Calculated properties

IBr (space group Cmcm) was studied in diffusion Monte Carlo on cohesion (with LDA's fixed nodes), where its cohesive energy by diffusion Monte Carlo equals 1.33 eV per atom.
Within diffusion Monte Carlo on cohesion (with LDA's fixed nodes), hexagonal SrBe3O4 (space group P-62c, no. 190) is found to have a cohesive energy by diffusion Monte Carlo of 5.88 eV per atom.
Within diffusion Monte Carlo on cohesion (with LDA's fixed nodes), Zr2CO2 (space group P-3m1) is found to have a cohesive energy by diffusion Monte Carlo of 7.62 eV per atom.
Within diffusion Monte Carlo on cohesion (with LDA's fixed nodes), KAgF6 (space group R-3) is found to have a cohesive energy by diffusion Monte Carlo of 2.29 eV per atom.
Within diffusion Monte Carlo on cohesion (with LDA's fixed nodes), cubic Mg3SbN (space group Pm-3m, no. 221) is found to have a cohesive energy by diffusion Monte Carlo of 3.11 eV per atom.
tetragonal BaAl2Te4 (space group P4/nbm, no. 125) was studied in diffusion Monte Carlo on cohesion (with LDA's fixed nodes), where its cohesive energy by diffusion Monte Carlo equals 3.78 eV per atom.
hexagonal Na2Se2 (space group P6_3/mmc, no. 194) was studied in diffusion Monte Carlo on cohesion (with LDA's fixed nodes), where its cohesive energy by diffusion Monte Carlo equals 2.86 eV per atom.
orthorhombic Be2PN3 (space group Cmc2_1, no. 36) was studied in diffusion Monte Carlo on cohesion (with LDA's fixed nodes), where its cohesive energy by diffusion Monte Carlo equals 5.27 eV per atom.
Within diffusion Monte Carlo on cohesion (with LDA's fixed nodes), (ClO2)ClO4 (space group P1) is found to have a cohesive energy by diffusion Monte Carlo of 2.01 eV per atom.
hexagonal NaBeP (space group P6_3/mmc, no. 194) was studied in diffusion Monte Carlo on cohesion (with LDA's fixed nodes), where its cohesive energy by diffusion Monte Carlo equals 3.18 eV per atom.
tetragonal AlPO4 (space group I-4, no. 82) was studied in diffusion Monte Carlo on cohesion (with LDA's fixed nodes), where its cohesive energy by diffusion Monte Carlo equals 5.94 eV per atom.
monoclinic La4O4(SO4)S (space group C2, no. 5) was studied in diffusion Monte Carlo on cohesion (with LDA's fixed nodes), where its cohesive energy by diffusion Monte Carlo equals 6.20 eV per atom.
BaAlSiH (space group P3m1) was studied in diffusion Monte Carlo on cohesion (with LDA's fixed nodes), where its cohesive energy by diffusion Monte Carlo equals 3.59 eV per atom.
Within diffusion Monte Carlo on cohesion (with LDA's fixed nodes), zircon-type ScAsO4 (space group I41/amd) is found to have a cohesive energy by diffusion Monte Carlo of 5.49 eV per atom.
triclinic (ClO2F)2(Cl2)(ClF3)2 (space group P-1, no. 2) was studied in diffusion Monte Carlo on cohesion (with LDA's fixed nodes), where its cohesive energy by diffusion Monte Carlo equals 1.59 eV per atom.
calcite CaCO3 (space group R-3c) was studied in diffusion Monte Carlo on cohesion (with LDA's fixed nodes), where its cohesive energy by diffusion Monte Carlo equals 5.98 eV per atom. Experimentally, CaCO3 (R-3c) has a cohesive energy of 2849.3 kJ/mol (298.15 K, enthalpy of atomisation at 298 K).
downeyite (SeO2) was studied in diffusion Monte Carlo on cohesion (with LDA's fixed nodes), where its cohesive energy by diffusion Monte Carlo equals 3.29 eV per atom.
Within diffusion Monte Carlo on cohesion (with LDA's fixed nodes), monoclinic BaTeO4 (space group C2/c, no. 15) is found to have a cohesive energy by diffusion Monte Carlo of 4.29 eV per atom.
tetragonal BrF5 (space group I4, no. 79) was studied in diffusion Monte Carlo on cohesion (with LDA's fixed nodes), where its cohesive energy by diffusion Monte Carlo equals 1.72 eV per atom.
Within diffusion Monte Carlo on cohesion (with LDA's fixed nodes), BaBe2N2 (space group I4/mcm) is found to have a cohesive energy by diffusion Monte Carlo of 4.79 eV per atom.
scheelite-type NaIO4 was studied in diffusion Monte Carlo on cohesion (with LDA's fixed nodes), where its cohesive energy by diffusion Monte Carlo equals 2.87 eV per atom.
Within diffusion Monte Carlo on cohesion (with LDA's fixed nodes), ClF3 (space group Imm2) is found to have a cohesive energy by diffusion Monte Carlo of 1.40 eV per atom.
monoclinic Ca3Al2As4 (space group C2/c, no. 15) was studied in diffusion Monte Carlo on cohesion (with LDA's fixed nodes), where its cohesive energy by diffusion Monte Carlo equals 3.74 eV per atom.
Ca2Y2BeN4 (space group I4/mmm) was studied in diffusion Monte Carlo on cohesion (with LDA's fixed nodes), where its cohesive energy by diffusion Monte Carlo equals 5.29 eV per atom.
spinel MgSc2Se4 was studied in diffusion Monte Carlo on cohesion (with LDA's fixed nodes), where its cohesive energy by diffusion Monte Carlo equals 4.59 eV per atom.
Within diffusion Monte Carlo on cohesion (with LDA's fixed nodes), monoclinic (NH4)2HAsO4 (space group P2_1/c, no. 14) is found to have a cohesive energy by diffusion Monte Carlo of 3.65 eV per atom.
trigonal SrBe2P2 (space group P-3m1, no. 164) was studied in diffusion Monte Carlo on cohesion (with LDA's fixed nodes), where its cohesive energy by diffusion Monte Carlo equals 3.76 eV per atom.
HBr phase III (space group Cmc2_1, no. 36) was studied in diffusion Monte Carlo on cohesion (with LDA's fixed nodes), where its cohesive energy by diffusion Monte Carlo equals 2.16 eV per atom.
tetragonal Sr4As2O (space group I4/mmm, no. 139) was studied in diffusion Monte Carlo on cohesion (with LDA's fixed nodes), where its cohesive energy by diffusion Monte Carlo equals 3.99 eV per atom.
Within diffusion Monte Carlo on cohesion (with LDA's fixed nodes), LiZnN (space group F-43m) is found to have a cohesive energy by diffusion Monte Carlo of 3.00 eV per atom.
Within diffusion Monte Carlo on cohesion (with LDA's fixed nodes), monoclinic LaAsO3 (space group P2_1/m, no. 11) is found to have a cohesive energy by diffusion Monte Carlo of 5.89 eV per atom.
anti-Ruddlesden-Popper Ca4Sb2O was studied in diffusion Monte Carlo on cohesion (with LDA's fixed nodes), where its cohesive energy by diffusion Monte Carlo equals 4.00 eV per atom.